Simulation summary

According to HSE06 on r2SCAN geometries, the 36 Zn atoms in indium zinc oxide (amorphous, 1 In per 1 Zn) (quenched, defect-free, sample ID 3) (remark: such values missed their lab check; a learned potential made the glass) has an average absolute nuclear quadrupole coupling constant C_Q of ⁶⁷Zn across all sites of 19.4 MHz, a mean abs(C_Q) of ⁶⁷Zn (26 sites, Zn–O CN = 4) of 20.8 MHz and a mean abs(C_Q) of ⁶⁷Zn (10 sites, Zn–O CN = 5) of 16.0 MHz. At the HSE06 on r2SCAN geometries level, a-In–Ga–Zn–O with cation ratio In:Ga:Zn = 1:2:1 (defects: none) (remark: such values missed their lab check; a learned potential made the glass) shows a mean size of the quadrupole coupling C_Q of ⁶⁷Zn (highest of 4 quenched samples) of 25.6 MHz, a scatter (1σ) of the mean size of the quadrupole coupling C_Q of ⁶⁷Zn (over 4 quenched samples) of 1.6 MHz, a mean size of the quadrupole coupling C_Q of ⁷¹Ga (mean over 4 quenched samples) of 17.1 MHz, a mean size of the quadrupole coupling C_Q of ⁷¹Ga (lowest of 4 quenched samples) of 16.1 MHz, a mean size of the quadrupole coupling C_Q of ⁷¹Ga (highest of 4 quenched samples) of 18.0 MHz and a scatter (1σ) of the mean size of the quadrupole coupling C_Q of ⁷¹Ga (over 4 quenched samples) of 0.9 MHz. At the LAK on r2SCAN geometries level, the 24 Zn atoms in melt-quenched amorphous InGaZnO$_{4}$ (quench rate 270 K/ps) (quenched, defect-free, sample ID 8) (remark: such values missed their lab check; a learned potential made the glass) shows an average absolute nuclear quadrupole coupling constant C_Q of ⁶⁷Zn across all sites of 26.7 MHz, a mean abs(C_Q) of ⁶⁷Zn (19 sites, Zn–O CN = 4) of 26.8 MHz and a mean abs(C_Q) of ⁶⁷Zn (4 sites, Zn–O CN = 5) of 21.2 MHz. At the LAK on r2SCAN geometries level, the 48 Zn atoms in indium zinc oxide (amorphous, 1 In per 2 Zn) (quenched, defect-free, sample ID 1) (remark: such values missed their lab check; a learned potential made the glass) shows an average absolute nuclear quadrupole coupling constant C_Q of ⁶⁷Zn across all sites of 20.4 MHz, a mean abs(C_Q) of ⁶⁷Zn (39 sites, Zn–O CN = 4) of 20.1 MHz and a mean abs(C_Q) of ⁶⁷Zn (8 sites, Zn–O CN = 5) of 17.1 MHz. According to LAK on r2SCAN geometries, the 36 Zn atoms in amorphous In-Ga-Zn oxide (In:Ga:Zn = 5:1:6) (defect-free, quenched sample 2) (remark: such values missed their lab check; a learned potential made the glass) has an average absolute nuclear quadrupole coupling constant C_Q of ⁶⁷Zn across all sites of 21.0 MHz, a mean abs(C_Q) of ⁶⁷Zn (29 sites, Zn–O CN = 4) of 21.8 MHz and a mean abs(C_Q) of ⁶⁷Zn (7 sites, Zn–O CN = 5) of 17.4 MHz. According to LAK on r2SCAN geometries, the 24 Zn atoms in a-In–Ga–Zn–O with cation ratio In:Ga:Zn = 5:1:3 (quenched, defect-free, sample ID 3) (remark: such values missed their lab check; a learned potential made the glass) has an average absolute nuclear quadrupole coupling constant C_Q of ⁶⁷Zn across all sites of 19.9 MHz, a mean abs(C_Q) of ⁶⁷Zn (20 sites, Zn–O CN = 4) of 20.7 MHz and a mean abs(C_Q) of ⁶⁷Zn (4 sites, Zn–O CN = 5) of 15.6 MHz. At the r2SCAN with semicore states level, the 24 Zn atoms in a-In–Ga–Zn–O with cation ratio In:Ga:Zn = 4:2:3 (quenched, defect-free, sample ID 3) (remark: such values missed their lab check; a learned potential made the glass) shows an average absolute nuclear quadrupole coupling constant C_Q of ⁶⁷Zn across all sites of 24.7 MHz, a mean abs(C_Q) of ⁶⁷Zn (19 sites, Zn–O CN = 4) of 22.1 MHz and a mean abs(C_Q) of ⁶⁷Zn (3 sites, Zn–O CN = 5) of 22.5 MHz. According to HSE06 on r2SCAN geometries, the 12 Zn atoms in a-In–Ga–Zn–O with cation ratio In:Ga:Zn = 1:4:1 (quenched, defect-free, sample ID 2) (remark: such values missed their lab check; a learned potential made the glass) has an average absolute nuclear quadrupole coupling constant C_Q of ⁶⁷Zn across all sites of 18.7 MHz, a mean abs(C_Q) of ⁶⁷Zn (7 sites, Zn–O CN = 4) of 22.1 MHz and a mean abs(C_Q) of ⁶⁷Zn (5 sites, Zn–O CN = 5) of 14.0 MHz. At the LAK on r2SCAN geometries level, a-In–Ga–Zn–O with cation ratio In:Ga:Zn = 3:1:1 (defects: none) (remark: such values missed their lab check; a learned potential made the glass) shows a mean size of the quadrupole coupling C_Q of ⁶⁷Zn (highest of 4 quenched samples) of 25.7 MHz, a scatter (1σ) of the mean size of the quadrupole coupling C_Q of ⁶⁷Zn (over 4 quenched samples) of 2.7 MHz, a mean size of the quadrupole coupling C_Q of ⁷¹Ga (mean over 4 quenched samples) of 17.4 MHz, a mean size of the quadrupole coupling C_Q of ⁷¹Ga (lowest of 4 quenched samples) of 15.8 MHz, a mean size of the quadrupole coupling C_Q of ⁷¹Ga (highest of 4 quenched samples) of 20.0 MHz and a scatter (1σ) of the mean size of the quadrupole coupling C_Q of ⁷¹Ga (over 4 quenched samples) of 1.8 MHz. According to HSE06 on r2SCAN geometries, a-In–Ga–Zn–O with cation ratio In:Ga:Zn = 1:3:6 (defects: none) (remark: such values missed their lab check; a learned potential made the glass) has a mean size of the quadrupole coupling C_Q of ⁶⁷Zn (highest of 4 quenched samples) of 25.1 MHz, a scatter (1σ) of the mean size of the quadrupole coupling C_Q of ⁶⁷Zn (over 4 quenched samples) of 1.2 MHz, a mean size of the quadrupole coupling C_Q of ⁷¹Ga (mean over 4 quenched samples) of 17.3 MHz, a mean size of the quadrupole coupling C_Q of ⁷¹Ga (lowest of 4 quenched samples) of 15.0 MHz, a mean size of the quadrupole coupling C_Q of ⁷¹Ga (highest of 4 quenched samples) of 19.8 MHz and a scatter (1σ) of the mean size of the quadrupole coupling C_Q of ⁷¹Ga (over 4 quenched samples) of 2.3 MHz. According to LAK on r2SCAN geometries, the 18 Zn atoms in a-In–Ga–Zn–O with cation ratio In:Ga:Zn = 2:1:1 (quenched, defect-free, sample ID 3) (remark: such values missed their lab check; a learned potential made the glass) has an average absolute nuclear quadrupole coupling constant C_Q of ⁶⁷Zn across all sites of 23.1 MHz and a mean abs(C_Q) of ⁶⁷Zn (15 sites, Zn–O CN = 4) of 21.1 MHz. According to r2SCAN with semicore states, a-In–Ga–Zn–O with cation ratio In:Ga:Zn = 3:1:2 (defects: none) (remark: such values missed their lab check; a learned potential made the glass) has a mean size of the quadrupole coupling C_Q of ⁶⁷Zn (highest of 7 quenched samples) of 24.9 MHz, a scatter (1σ) of the mean size of the quadrupole coupling C_Q of ⁶⁷Zn (over 7 quenched samples) of 2.0 MHz, a mean size of the quadrupole coupling C_Q of ⁷¹Ga (mean over 7 quenched samples) of 16.8 MHz, a mean size of the quadrupole coupling C_Q of ⁷¹Ga (lowest of 7 quenched samples) of 13.8 MHz, a mean size of the quadrupole coupling C_Q of ⁷¹Ga (highest of 7 quenched samples) of 19.3 MHz and a scatter (1σ) of the mean size of the quadrupole coupling C_Q of ⁷¹Ga (over 7 quenched samples) of 2.0 MHz.